{"compound": "aqueous acid attack by H3O⁺ on cluster-modeled SiGe (SiH2(GeH3)-GeH3) with hydrolytic Si-Ge bond rupture", "system": "1 M etchant, +3 explicit H2O, direct reaction, no adduct formed", "method": "ωB97M-V/SMD//B3LYP-D4", "remark": "this method missed its lab check; probably too high, as the hydronium must stay beside the bond; ωB97M-V's barriers for Ge and SiGe are far above those from measured etch rates", "gas-phase electronic term ΔE‡_gas of the Gibbs energy of activation at 25 °C [kJ/mol]": 220.4, "continuum solvation correction ΔΔG_solv to the free-energy barrier at 25 °C [kJ/mol]": -113.3, "zero-point energy contribution to the Gibbs free energy of activation at 25 °C [kJ/mol]": 1.1, "thermal enthalpy contribution to the Gibbs free energy of activation at 25 °C [kJ/mol]": -4.5, "activation entropy term −TΔS‡ at 25 °C [kJ/mol]": 61.8}
{"compound": "aqueous cleavage of the Si-Si bond of Si(OSiH3)3-SiH3 (a cluster model of silicon under its native oxide) by water", "system": "associative pathway in pure water, 3 extra explicit H2O", "method": "ωB97M-V/SMD//B3LYP-D4", "remark": "this method missed its lab check", "gas-phase electronic term ΔE‡_gas of the Gibbs energy of activation at 25 °C [kJ/mol]": 135.0, "continuum solvation correction ΔΔG_solv to the free-energy barrier at 25 °C [kJ/mol]": -74.4, "zero-point energy contribution to the Gibbs free energy of activation at 25 °C [kJ/mol]": 2.6, "thermal enthalpy contribution to the Gibbs free energy of activation at 25 °C [kJ/mol]": -1.8, "activation entropy term −TΔS‡ at 25 °C [kJ/mol]": 52.9}
{"compound": "the aqueous oxidation of the Ge-H bond of Ge(SiH3)2F-H (a cluster model of SiGe) by peracetic acid", "system": "3 further explicit waters, etchant at 1 mol/L, multistep oxidation", "method": "ωB97M-V/SMD//B3LYP-D4", "remark": "this method missed its lab check; B3LYP-D4 and ωB97M-V disagree, so the saddle may be misplaced; probably too high, as this functional overestimates saddles with a long O-O bond; ωB97M-V's barriers for Ge and SiGe are far above those from measured etch rates", "gas-phase electronic term ΔE‡_gas of the Gibbs energy of activation at 25 °C [kJ/mol]": 74.0, "continuum solvation correction ΔΔG_solv to the free-energy barrier at 25 °C [kJ/mol]": 2.7, "zero-point energy contribution to the Gibbs free energy of activation at 25 °C [kJ/mol]": -1.9, "thermal enthalpy contribution to the Gibbs free energy of activation at 25 °C [kJ/mol]": 2.4, "activation entropy term −TΔS‡ at 25 °C [kJ/mol]": 48.4}
{"compound": "the aqueous cleavage of the Si-O bond of Si(CH3)(OH)2-OSiH3 (a cluster model of a low-k organosilicate) by HF", "system": "3 further explicit waters, etchant at 1 mol/L, associative path", "method": "ωB97M-V/SMD//B3LYP-D4", "remark": "this method missed its lab check", "gas-phase electronic term ΔE‡_gas of the Gibbs energy of activation at 25 °C [kJ/mol]": -8.1, "continuum solvation correction ΔΔG_solv to the free-energy barrier at 25 °C [kJ/mol]": 14.5, "zero-point energy contribution to the Gibbs free energy of activation at 25 °C [kJ/mol]": 11.7, "thermal enthalpy contribution to the Gibbs free energy of activation at 25 °C [kJ/mol]": -2.9, "activation entropy term −TΔS‡ at 25 °C [kJ/mol]": 56.2}
{"compound": "aqueous Ge(OSiH3)2(SiH3)-SiH3 + HO2⁻ reaction (oxidation at the Ge–Si bond, cluster model of SiGe under native oxide)", "system": "1 M etchant, +3 explicit H2O, multi-step oxidation", "method": "ωB97M-V/SMD//B3LYP-D4", "remark": "this method missed its lab check; ωB97M-V's barriers for Ge and SiGe are far above those from measured etch rates", "gas-phase electronic term ΔE‡_gas of the Gibbs energy of activation at 25 °C [kJ/mol]": 44.7, "continuum solvation correction ΔΔG_solv to the free-energy barrier at 25 °C [kJ/mol]": -4.4, "zero-point energy contribution to the Gibbs free energy of activation at 25 °C [kJ/mol]": -3.7, "thermal enthalpy contribution to the Gibbs free energy of activation at 25 °C [kJ/mol]": -0.6, "activation entropy term −TΔS‡ at 25 °C [kJ/mol]": 2.1}
{"compound": "reaction of HBr with MoO2(OH)–OMoO2OH (model compound for MoO3) that cleaves the Mo–O linkage in aqueous solution", "system": "extra explicit H2O: 3, etchant: 1 mol/L, preassociated, pathway: metal binds incoming ligand first", "method": "ωB97M-V/SMD//B3LYP-D4", "remark": "this method missed its lab check; the vibrations don't confirm a saddle; the metal has fewer neighbors than in many solids, so may react far more easily than its film; the metal may hold too few waters; ωB97M-V's barriers on metals are below measured ones; forms with a further bridge, which can be much lower, were left out", "gas-phase electronic term ΔE‡_gas of the Gibbs energy of activation at 25 °C [kJ/mol]": -61.4, "continuum solvation correction ΔΔG_solv to the free-energy barrier at 25 °C [kJ/mol]": 41.1, "zero-point energy contribution to the Gibbs free energy of activation at 25 °C [kJ/mol]": 11.0, "thermal enthalpy contribution to the Gibbs free energy of activation at 25 °C [kJ/mol]": -2.5, "activation entropy term −TΔS‡ at 25 °C [kJ/mol]": 63.3}
{"compound": "the aqueous cleavage of the Ge-O bond of GeH2(SiH3)-OH (a cluster model of SiGe) by HF", "system": "3 further explicit waters, etchant at 1 mol/L, associative path", "method": "ωB97M-V/SMD//B3LYP-D4", "remark": "this method missed its lab check", "gas-phase electronic term ΔE‡_gas of the Gibbs energy of activation at 25 °C [kJ/mol]": 44.2, "continuum solvation correction ΔΔG_solv to the free-energy barrier at 25 °C [kJ/mol]": -33.3, "zero-point energy contribution to the Gibbs free energy of activation at 25 °C [kJ/mol]": 1.6, "thermal enthalpy contribution to the Gibbs free energy of activation at 25 °C [kJ/mol]": -2.3, "activation entropy term −TΔS‡ at 25 °C [kJ/mol]": 53.6}
{"compound": "aqueous cleavage of the Si-C bond of Si(OH)3-CH=CH2 (a cluster model of a low-k film, as made or after a plasma) by HF", "system": "3 added explicit waters, c(etchant) = 1 mol/L, along the associative path", "method": "ωB97M-V/SMD//B3LYP-D4", "remark": "this method missed its lab check", "gas-phase electronic term ΔE‡_gas of the Gibbs energy of activation at 25 °C [kJ/mol]": 81.1, "continuum solvation correction ΔΔG_solv to the free-energy barrier at 25 °C [kJ/mol]": -6.9, "zero-point energy contribution to the Gibbs free energy of activation at 25 °C [kJ/mol]": 6.7, "thermal enthalpy contribution to the Gibbs free energy of activation at 25 °C [kJ/mol]": -3.6, "activation entropy term −TΔS‡ at 25 °C [kJ/mol]": 58.5}
{"compound": "aqueous cleavage of the Si-O bond of Si(OSiH3)2(SiH3)-OSiH3 (a cluster model of silicon's native oxide) by HF", "system": "3 added explicit waters, c(etchant) = 1 mol/L, along the associative path", "method": "ωB97M-V/SMD//B3LYP-D4", "remark": "this method missed its lab check", "gas-phase electronic term ΔE‡_gas of the Gibbs energy of activation at 25 °C [kJ/mol]": 41.2, "continuum solvation correction ΔΔG_solv to the free-energy barrier at 25 °C [kJ/mol]": -48.0, "zero-point energy contribution to the Gibbs free energy of activation at 25 °C [kJ/mol]": 4.0, "thermal enthalpy contribution to the Gibbs free energy of activation at 25 °C [kJ/mol]": -3.4, "activation entropy term −TΔS‡ at 25 °C [kJ/mol]": 64.1}
{"compound": "oxidation of the Ge–Ge bond in the germanium cluster model Ge(GeH3)(OH)2–GeH3 by peracetic acid in aqueous solution", "system": "1 M etchant, +3 explicit H2O, multi-step oxidation", "method": "ωB97M-V/SMD//B3LYP-D4", "remark": "this method missed its lab check; ωB97M-V's barriers for Ge and SiGe are far above those from measured etch rates", "gas-phase electronic term ΔE‡_gas of the Gibbs energy of activation at 25 °C [kJ/mol]": 25.8, "continuum solvation correction ΔΔG_solv to the free-energy barrier at 25 °C [kJ/mol]": 24.4, "zero-point energy contribution to the Gibbs free energy of activation at 25 °C [kJ/mol]": 6.1, "thermal enthalpy contribution to the Gibbs free energy of activation at 25 °C [kJ/mol]": -4.2, "activation entropy term −TΔS‡ at 25 °C [kJ/mol]": 64.1}
{"compound": "wet-etch step in which aqueous NH2O⁻ cleaves the Ge-H bond of the Ge cluster model GeH(GeH3)2-H", "system": "1 M etchant, +3 explicit H2O, direct reaction, no adduct formed", "method": "ωB97M-V/SMD//B3LYP-D4", "remark": "this method missed its lab check; ωB97M-V's barriers for Ge and SiGe are far above those from measured etch rates", "gas-phase electronic term ΔE‡_gas of the Gibbs energy of activation at 25 °C [kJ/mol]": 36.8, "continuum solvation correction ΔΔG_solv to the free-energy barrier at 25 °C [kJ/mol]": 44.0, "zero-point energy contribution to the Gibbs free energy of activation at 25 °C [kJ/mol]": -6.7, "thermal enthalpy contribution to the Gibbs free energy of activation at 25 °C [kJ/mol]": 2.6, "activation entropy term −TΔS‡ at 25 °C [kJ/mol]": 49.2}
{"compound": "Ge-Sn bond oxidation in an aqueous medium with HO2⁻ as the oxidant (GeSn represented by a Ge(OH)3-SnH3 cluster)", "system": "1 M etchant, +3 explicit H2O, multi-step oxidation", "method": "ωB97M-V/SMD//B3LYP-D4", "remark": "this method missed its lab check", "gas-phase electronic term ΔE‡_gas of the Gibbs energy of activation at 25 °C [kJ/mol]": -113.8, "continuum solvation correction ΔΔG_solv to the free-energy barrier at 25 °C [kJ/mol]": 109.0, "zero-point energy contribution to the Gibbs free energy of activation at 25 °C [kJ/mol]": 7.4, "thermal enthalpy contribution to the Gibbs free energy of activation at 25 °C [kJ/mol]": -0.5, "activation entropy term −TΔS‡ at 25 °C [kJ/mol]": 56.7}
{"compound": "Si–O bond cleavage in SiF3-OSi(OH)3 (a cluster model of SiO2) by H2F3⁻ in aqueous solution", "system": "3 added explicit waters, c(etchant) = 1 mol/L, along the associative path", "method": "ωB97M-V/SMD//B3LYP-D4", "remark": "this method missed its lab check", "gas-phase electronic term ΔE‡_gas of the Gibbs energy of activation at 25 °C [kJ/mol]": 140.2, "continuum solvation correction ΔΔG_solv to the free-energy barrier at 25 °C [kJ/mol]": -127.1, "zero-point energy contribution to the Gibbs free energy of activation at 25 °C [kJ/mol]": 1.9, "thermal enthalpy contribution to the Gibbs free energy of activation at 25 °C [kJ/mol]": -0.6, "activation entropy term −TΔS‡ at 25 °C [kJ/mol]": 2.3}
{"compound": "H3PO4-facilitated splitting of the Si–N linkage of Si(NH2)3-NHSi(OH)3 (a molecular model of silicon nitride) by water in aqueous media", "system": "3 added explicit waters, c(etchant) = 1 mol/L, along the associative path", "method": "ωB97M-V/SMD//B3LYP-D4", "remark": "this method missed its lab check; probably overstates the barrier, as another protonated group would leave first; another path, with a much lower barrier, may be taken instead; ωB97M-V's Si-N barriers are far below those from measured etch rates", "gas-phase electronic term ΔE‡_gas of the Gibbs energy of activation at 25 °C [kJ/mol]": -4.1, "continuum solvation correction ΔΔG_solv to the free-energy barrier at 25 °C [kJ/mol]": 118.7, "zero-point energy contribution to the Gibbs free energy of activation at 25 °C [kJ/mol]": -23.5, "thermal enthalpy contribution to the Gibbs free energy of activation at 25 °C [kJ/mol]": 2.9, "activation entropy term −TΔS‡ at 25 °C [kJ/mol]": -7.1}
{"compound": "Hf–O bond cleavage in Hf(OH)3-OHf(OH)3 (a cluster model of HfO2) by OH⁻ in aqueous solution", "system": "explicit solvation by 2 extra waters, 1 molar etchant, hydrolytic mechanism", "method": "ωB97M-V/SMD//B3LYP-D4", "remark": "this method missed its lab check; the metal has fewer neighbors than in many solids, so may react far more easily than its film; the metal may hold too few waters; ωB97M-V's barriers on metals are below measured ones; forms with a further bridge, which can be much lower, were left out", "gas-phase electronic term ΔE‡_gas of the Gibbs energy of activation at 25 °C [kJ/mol]": 58.8, "continuum solvation correction ΔΔG_solv to the free-energy barrier at 25 °C [kJ/mol]": -9.2, "zero-point energy contribution to the Gibbs free energy of activation at 25 °C [kJ/mol]": 3.0, "thermal enthalpy contribution to the Gibbs free energy of activation at 25 °C [kJ/mol]": -4.6, "activation entropy term −TΔS‡ at 25 °C [kJ/mol]": 9.1}
{"compound": "splitting of the germanium model compound GeH2(GeH3)-GeH3 at the Ge-Ge bond by the OH⁻ anion in water", "system": "1 M etchant, +3 explicit H2O, direct reaction, no adduct formed", "method": "ωB97M-V/SMD//B3LYP-D4", "remark": "this method missed its lab check; ωB97M-V's barriers for Ge and SiGe are far above those from measured etch rates", "gas-phase electronic term ΔE‡_gas of the Gibbs energy of activation at 25 °C [kJ/mol]": -3.1, "continuum solvation correction ΔΔG_solv to the free-energy barrier at 25 °C [kJ/mol]": 67.0, "zero-point energy contribution to the Gibbs free energy of activation at 25 °C [kJ/mol]": -3.7, "thermal enthalpy contribution to the Gibbs free energy of activation at 25 °C [kJ/mol]": -0.6, "activation entropy term −TΔS‡ at 25 °C [kJ/mol]": 51.0}
{"compound": "the aqueous cleavage of the Si-Ge bond of Si(GeH3)(OH)2-GeH3 (a cluster model of SiGe) by OH⁻ with N(CH3)4⁺", "system": "3 further explicit waters, etchant at 1 mol/L, its parts already together, associative path", "method": "ωB97M-V/SMD//B3LYP-D4", "remark": "this method missed its lab check; ωB97M-V's barriers for Ge and SiGe are far above those from measured etch rates", "gas-phase electronic term ΔE‡_gas of the Gibbs energy of activation at 25 °C [kJ/mol]": 43.2, "continuum solvation correction ΔΔG_solv to the free-energy barrier at 25 °C [kJ/mol]": -1.5, "zero-point energy contribution to the Gibbs free energy of activation at 25 °C [kJ/mol]": -0.5, "thermal enthalpy contribution to the Gibbs free energy of activation at 25 °C [kJ/mol]": -4.6, "activation entropy term −TΔS‡ at 25 °C [kJ/mol]": 13.8}
{"compound": "aqueous cleavage of the Sn-O bond of Sn(OH)3-OSn(OH)2CH3 (a cluster model of a tin-oxo resist) by HF2⁻", "system": "3 extra explicit H2O, [etchant] = 1 M, incoming ligand coordinates to the metal first", "method": "ωB97M-V/SMD//B3LYP-D4", "remark": "this method missed its lab check; another path, with a much lower barrier, may be taken instead; the metal has fewer neighbors than in many solids, so may react far more easily than its film; the metal may hold too few waters; ωB97M-V's barriers on metals are below measured ones; forms with a further bridge, which can be much lower, were left out", "gas-phase electronic term ΔE‡_gas of the Gibbs energy of activation at 25 °C [kJ/mol]": 61.9, "continuum solvation correction ΔΔG_solv to the free-energy barrier at 25 °C [kJ/mol]": -16.2, "zero-point energy contribution to the Gibbs free energy of activation at 25 °C [kJ/mol]": -8.1, "thermal enthalpy contribution to the Gibbs free energy of activation at 25 °C [kJ/mol]": 0.3, "activation entropy term −TΔS‡ at 25 °C [kJ/mol]": -1.6}
{"compound": "Si–O bond cleavage in Si(OH)2F-OSi(OH)3 (a cluster model of SiO2) by OH⁻ in aqueous solution", "system": "1 further explicit water, etchant at 1 mol/L, associative path", "method": "ωB97M-V/SMD//B3LYP-D4", "remark": "this method missed its lab check; with so few waters the separated reactants lie too high, so the etchant seems too reactive", "gas-phase electronic term ΔE‡_gas of the Gibbs energy of activation at 25 °C [kJ/mol]": 56.3, "continuum solvation correction ΔΔG_solv to the free-energy barrier at 25 °C [kJ/mol]": -12.8, "zero-point energy contribution to the Gibbs free energy of activation at 25 °C [kJ/mol]": -2.9, "thermal enthalpy contribution to the Gibbs free energy of activation at 25 °C [kJ/mol]": 0.0, "activation entropy term −TΔS‡ at 25 °C [kJ/mol]": -1.2}
{"compound": "aqueous cleavage of the Ge-O bond of Ge(OH)3-OSiH3 (a cluster model of SiGe's oxide) by water (helped by NH3)", "system": "3 added explicit waters, c(etchant) = 1 mol/L, along the associative path", "method": "ωB97M-V/SMD//B3LYP-D4", "remark": "this method missed its lab check", "gas-phase electronic term ΔE‡_gas of the Gibbs energy of activation at 25 °C [kJ/mol]": -32.9, "continuum solvation correction ΔΔG_solv to the free-energy barrier at 25 °C [kJ/mol]": -9.3, "zero-point energy contribution to the Gibbs free energy of activation at 25 °C [kJ/mol]": 18.9, "thermal enthalpy contribution to the Gibbs free energy of activation at 25 °C [kJ/mol]": -6.5, "activation entropy term −TΔS‡ at 25 °C [kJ/mol]": 71.2}
{"compound": "Si–N bond cleavage by aqueous OH⁻ in the silicon nitride cluster model Si(NH2)(OH)2-NHSiH3", "system": "3 added explicit waters, c(etchant) = 1 mol/L, along the associative path", "method": "ωB97M-V/SMD//B3LYP-D4", "remark": "this method missed its lab check; probably overstates the barrier, as another protonated group would leave first; ωB97M-V's Si-N barriers are far below those from measured etch rates", "gas-phase electronic term ΔE‡_gas of the Gibbs energy of activation at 25 °C [kJ/mol]": 98.8, "continuum solvation correction ΔΔG_solv to the free-energy barrier at 25 °C [kJ/mol]": -63.5, "zero-point energy contribution to the Gibbs free energy of activation at 25 °C [kJ/mol]": 5.9, "thermal enthalpy contribution to the Gibbs free energy of activation at 25 °C [kJ/mol]": -4.1, "activation entropy term −TΔS‡ at 25 °C [kJ/mol]": 9.4}
{"compound": "Si–C bond cleavage in the SiC or SiCO cluster model Si(OH)3-CH2SiH3 by HF2⁻ in aqueous solution", "system": "3 added explicit waters, c(etchant) = 1 mol/L, along the associative path", "method": "ωB97M-V/SMD//B3LYP-D4", "remark": "this method missed its lab check", "gas-phase electronic term ΔE‡_gas of the Gibbs energy of activation at 25 °C [kJ/mol]": -31.6, "continuum solvation correction ΔΔG_solv to the free-energy barrier at 25 °C [kJ/mol]": 112.0, "zero-point energy contribution to the Gibbs free energy of activation at 25 °C [kJ/mol]": 6.9, "thermal enthalpy contribution to the Gibbs free energy of activation at 25 °C [kJ/mol]": -2.2, "activation entropy term −TΔS‡ at 25 °C [kJ/mol]": 57.8}
{"compound": "HF attack on cluster-modeled low-k organosilicate (Si(CH3)(OH)2-OSi(OH)3) in water with Si-O bond rupture", "system": "3 added explicit waters, c(etchant) = 1 mol/L, along the associative path", "method": "ωB97M-V/SMD//B3LYP-D4", "remark": "this method missed its lab check", "gas-phase electronic term ΔE‡_gas of the Gibbs energy of activation at 25 °C [kJ/mol]": -7.4, "continuum solvation correction ΔΔG_solv to the free-energy barrier at 25 °C [kJ/mol]": 9.9, "zero-point energy contribution to the Gibbs free energy of activation at 25 °C [kJ/mol]": 14.3, "thermal enthalpy contribution to the Gibbs free energy of activation at 25 °C [kJ/mol]": -5.0, "activation entropy term −TΔS‡ at 25 °C [kJ/mol]": 63.4}
{"compound": "aqueous reaction of [In(OH)3-NH2]⁻, a cluster representing InN in basic solution, with HF2⁻ to cleave the In-N bond", "system": "3 extra explicit H2O, [etchant] = 1 M, incoming ligand coordinates to the metal first", "method": "ωB97M-V/SMD//B3LYP-D4", "remark": "this method missed its lab check; continuum solvation is poor at so high a charge; the metal has fewer neighbors than in many solids, so may react far more easily than its film; the metal may hold too few waters; ωB97M-V's barriers on metals are below measured ones", "gas-phase electronic term ΔE‡_gas of the Gibbs energy of activation at 25 °C [kJ/mol]": 32.0, "continuum solvation correction ΔΔG_solv to the free-energy barrier at 25 °C [kJ/mol]": -0.5, "zero-point energy contribution to the Gibbs free energy of activation at 25 °C [kJ/mol]": -2.0, "thermal enthalpy contribution to the Gibbs free energy of activation at 25 °C [kJ/mol]": -1.0, "activation entropy term −TΔS‡ at 25 °C [kJ/mol]": 1.1}
{"compound": "Mo–O bond cleavage in MoO2(OH)-OMoO2OH (a cluster model of MoO3) by HF together with H3O⁺ in aqueous solution", "system": "extra explicit H2O: 3, etchant: 1 mol/L, preassociated, pathway: metal binds incoming ligand first", "method": "ωB97M-V/SMD//B3LYP-D4", "remark": "this method missed its lab check; rough, as its top isn't a saddle; B3LYP-D4 and ωB97M-V disagree, so the saddle may be misplaced; the metal has fewer neighbors than in many solids, so may react far more easily than its film; the metal may hold too few waters; ωB97M-V's barriers on metals are below measured ones; forms with a further bridge, which can be much lower, were left out", "gas-phase electronic term ΔE‡_gas of the Gibbs energy of activation at 25 °C [kJ/mol]": 26.9, "continuum solvation correction ΔΔG_solv to the free-energy barrier at 25 °C [kJ/mol]": -70.8, "zero-point energy contribution to the Gibbs free energy of activation at 25 °C [kJ/mol]": 21.6, "thermal enthalpy contribution to the Gibbs free energy of activation at 25 °C [kJ/mol]": -2.1, "activation entropy term −TΔS‡ at 25 °C [kJ/mol]": 61.6}
{"compound": "reaction in which HO2⁻ in water oxidizes the silicon–silicon bond of the Si model cluster SiH(SiH3)2-SiH3", "system": "1 M etchant, +3 explicit H2O, multi-step oxidation", "method": "ωB97M-V/SMD//B3LYP-D4", "remark": "this method missed its lab check", "gas-phase electronic term ΔE‡_gas of the Gibbs energy of activation at 25 °C [kJ/mol]": -95.6, "continuum solvation correction ΔΔG_solv to the free-energy barrier at 25 °C [kJ/mol]": 82.9, "zero-point energy contribution to the Gibbs free energy of activation at 25 °C [kJ/mol]": 4.1, "thermal enthalpy contribution to the Gibbs free energy of activation at 25 °C [kJ/mol]": 1.6, "activation entropy term −TΔS‡ at 25 °C [kJ/mol]": 47.5}
{"compound": "the aqueous cleavage of the Zr-N bond of Zr(OH)3-NH2 (a cluster model of the oxidised surface of a nitride of Zr) by H3PO4", "system": "3 further explicit waters, etchant at 1 mol/L, a path on which the metal first binds the new group", "method": "ωB97M-V/SMD//B3LYP-D4", "remark": "this method missed its lab check; the metal has fewer neighbors than in many solids, so may react far more easily than its film; the metal may hold too few waters; ωB97M-V's barriers on metals are below measured ones", "gas-phase electronic term ΔE‡_gas of the Gibbs energy of activation at 25 °C [kJ/mol]": 40.8, "continuum solvation correction ΔΔG_solv to the free-energy barrier at 25 °C [kJ/mol]": 6.3, "zero-point energy contribution to the Gibbs free energy of activation at 25 °C [kJ/mol]": -2.9, "thermal enthalpy contribution to the Gibbs free energy of activation at 25 °C [kJ/mol]": -2.1, "activation entropy term −TΔS‡ at 25 °C [kJ/mol]": 5.0}
{"compound": "Si–O bond-breaking reaction of the SiO2 model cluster Si(OH)3-OSiH3 with HF and AcOH in water", "system": "with 3 extra water molecules treated explicitly, 1 mol L⁻¹ preassembled etchant, via an associative pathway", "method": "ωB97M-V/SMD//B3LYP-D4", "remark": "this method missed its lab check", "gas-phase electronic term ΔE‡_gas of the Gibbs energy of activation at 25 °C [kJ/mol]": -34.1, "continuum solvation correction ΔΔG_solv to the free-energy barrier at 25 °C [kJ/mol]": 10.1, "zero-point energy contribution to the Gibbs free energy of activation at 25 °C [kJ/mol]": 12.4, "thermal enthalpy contribution to the Gibbs free energy of activation at 25 °C [kJ/mol]": -3.4, "activation entropy term −TΔS‡ at 25 °C [kJ/mol]": 61.3}
{"compound": "hydrolysis of Si(OH)2F–OSi(OH)3 (a cluster mimicking SiO2) at the Si–O bond promoted by HF(aq)", "system": "3 added explicit waters, c(etchant) = 1 mol/L, along the associative path", "method": "ωB97M-V/SMD//B3LYP-D4", "remark": "this method missed its lab check", "gas-phase electronic term ΔE‡_gas of the Gibbs energy of activation at 25 °C [kJ/mol]": 56.2, "continuum solvation correction ΔΔG_solv to the free-energy barrier at 25 °C [kJ/mol]": -44.0, "zero-point energy contribution to the Gibbs free energy of activation at 25 °C [kJ/mol]": 5.4, "thermal enthalpy contribution to the Gibbs free energy of activation at 25 °C [kJ/mol]": -5.0, "activation entropy term −TΔS‡ at 25 °C [kJ/mol]": 66.0}
{"compound": "reaction of HCl with Al(OH)2(H2O)–SbH2 (model compound for AlSb) that cleaves the Al–Sb linkage in aqueous solution", "system": "extra explicit H2O: 3, etchant: 1 mol/L, preassociated, pathway: metal binds incoming ligand first", "method": "ωB97M-V/SMD//B3LYP-D4", "remark": "this method missed its lab check; the metal has fewer neighbors than in many solids, so may react far more easily than its film; the metal may hold too few waters; ωB97M-V's barriers on metals are below measured ones", "gas-phase electronic term ΔE‡_gas of the Gibbs energy of activation at 25 °C [kJ/mol]": 114.0, "continuum solvation correction ΔΔG_solv to the free-energy barrier at 25 °C [kJ/mol]": -87.6, "zero-point energy contribution to the Gibbs free energy of activation at 25 °C [kJ/mol]": 0.0, "thermal enthalpy contribution to the Gibbs free energy of activation at 25 °C [kJ/mol]": -4.8, "activation entropy term −TΔS‡ at 25 °C [kJ/mol]": 10.5}
{"compound": "wet-chemical Si-H bond oxidation by aqueous PAA (peracetic acid) in a Si(SiH3)F2-H cluster representing silicon", "system": "1 M etchant, +3 explicit H2O, multi-step oxidation", "method": "ωB97M-V/SMD//B3LYP-D4", "remark": "this method missed its lab check", "gas-phase electronic term ΔE‡_gas of the Gibbs energy of activation at 25 °C [kJ/mol]": 37.0, "continuum solvation correction ΔΔG_solv to the free-energy barrier at 25 °C [kJ/mol]": -13.9, "zero-point energy contribution to the Gibbs free energy of activation at 25 °C [kJ/mol]": 0.4, "thermal enthalpy contribution to the Gibbs free energy of activation at 25 °C [kJ/mol]": -0.4, "activation entropy term −TΔS‡ at 25 °C [kJ/mol]": 53.0}
{"compound": "reaction of HCl with In(OH)2(H2O)–NHIn(OH)2(H2O) (model compound for InN) that cleaves the In–N linkage in aqueous solution", "system": "extra explicit H2O: 3, etchant: 1 mol/L, preassociated, pathway: metal binds incoming ligand first", "method": "ωB97M-V/SMD//B3LYP-D4", "remark": "this method missed its lab check; the metal has fewer neighbors than in many solids, so may react far more easily than its film; the metal may hold too few waters; ωB97M-V's barriers on metals are below measured ones; forms with a further bridge, which can be much lower, were left out", "gas-phase electronic term ΔE‡_gas of the Gibbs energy of activation at 25 °C [kJ/mol]": 49.7, "continuum solvation correction ΔΔG_solv to the free-energy barrier at 25 °C [kJ/mol]": 14.9, "zero-point energy contribution to the Gibbs free energy of activation at 25 °C [kJ/mol]": -4.8, "thermal enthalpy contribution to the Gibbs free energy of activation at 25 °C [kJ/mol]": -0.5, "activation entropy term −TΔS‡ at 25 °C [kJ/mol]": 0.2}